Y2GeO5 (Cmc21, #36) | HSE06 | calculated lowest direct band-gap energy E_dir 4.016 eV
CsPb2F5 (I4/mmm, #139), +1.6% uniaxial strain along [100], other dimensions held | HSE06 | calculated lowest direct band-gap energy E_dir 4.824 eV
Al5P4Sb (I-4, #82) | PBEsol0 | calculated lowest direct band-gap energy E_dir 2.915 eV
CdZn4S3Te2 (R3m, #160) | vdW-DF-cx | calculated lowest direct band-gap energy E_dir 0.293 eV
In3AlAs4 (R3m, #160), +0.8% uniaxial strain along [11-20] | HSE12s | calculated lowest direct band-gap energy E_dir 0.853 eV | E_strained − E_unstrained 0.481 meV per atom | longitudinal stress in uniaxial tension (+) or compression (−) 0.714 GPa
Ga5AlP2As4 (R3, #146), +2.4% uniaxial strain along [1-100] | HSE06 | calculated lowest direct band-gap energy E_dir 1.407 eV | E_strained − E_unstrained 4.904 meV per atom | longitudinal stress in uniaxial tension (+) or compression (−) 2.931 GPa
In2SnTeO8 (Cmmm, #65), at 6 GPa | GGA-PBEsol | calculated lowest direct band-gap energy E_dir 0.830 eV
SrSnHgO2Br2 (Cm) | GGA-PBEsol | calculated lowest direct band-gap energy E_dir 2.229 eV
MgCdSe2 (R3m) | vdW-DF3-opt2 | calculated lowest direct band-gap energy E_dir 1.256 eV
sphalerite-type CdTe, +2% biaxial strain in the (111) plane, other dimensions held | HSE06 | calculated lowest direct band-gap energy E_dir 1.331 eV [measured: unstrained CdTe (β, F-43m): band gap 1.44 eV (300 K)]
BaSeO4 (I41/amd, #141), on the lattice of SrSeO4 | HISS+SOC | calculated lowest direct band-gap energy E_dir 7.638 eV
LiHfPtIn (F-43m, #216), on the lattice of LiHfPtAl | r2SCAN+rVV10 | calculated lowest direct band-gap energy E_dir 2.304 eV